First-principles data

formula; space group; case; functional; remark; result
NpAsTe; P4/nmm; (100) surface, 4.1 Å film; PBEsol; -; calculated band gap 0.00 eV
tetragonal LaNi4Zn2; I4/mmm, tetragonal; Ni_Zn^{0} defect, 28-atom host supercell; HISS; -; near-Fermi-level density of states (DOS, window half-width ≈ 0.4 eV) 0.364 states/eV per atom
tetragonal RuCu4Al2; I4mm, tetragonal; -; r²SCAN+SOC; -; near-Fermi-level density of states (DOS, window half-width ≈ 0.4 eV) 0.644 states/eV per atom
LaScAgGa; F-43m; -; r2SCAN; -; lattice constant a 7.242 angstrom
triclinic Zr3Pd4Sb4; P1, triclinic; Vac_Zr^{0} defect (11-fold site), 33-atom simulation cell, with respect to the elemental phases; PBEsol; -; E_f 2.88 eV
rhombohedral Sr2AsCl; R-3m, rhombohedral; (11-20) facet, 8.9 Å thick film; r²SCAN+SOC; -; valence band maximum below the vacuum level 3.62 eV
WB; -; (100)-oriented slab, ~10 Å thick, outermost W replaced by Fe; PBEsol; -; net magnetic moment μ 0.30 μB per atom
cubic Ta3Mo; Fm-3m, cubic; (110) facet, 9.2 Å thick film; r2SCAN; -; workfunction 4.74 eV
monoclinic Ti3SiO8; Pm, monoclinic; Vac_O^{0} defect (site 5 of 8), 24-atom host supercell; GFN1-xTB (tight binding); doubtful: it relaxed to a cell whose proportions differ from the given one's by over 8%; "calculated largest eigenvalue gap in the neighborhood of the Fermi level 1.013 eV; calculated gap between the highest occupied and lowest unoccupied levels 0.665 eV"
triclinic Cu2C3S3; P-1, triclinic; Pt_S defect (site 2 of 3), sublattice concentration 1/12; LDA; -; near-Fermi-level density of states (DOS, window half-width ≈ 0.4 eV) 0.265 states/eV per atom
orthorhombic Fr3RbCuAg3; Fmmm, orthorhombic; -; PET-MAD-S 1.6 (machine-learned potential); -; formation energy 0.28 eV per atom
tetragonal Ni2AgCuIn8; P422, tetragonal; (110) facet, 9.3 Å thick film; r2SCAN; -; workfunction 4.54 eV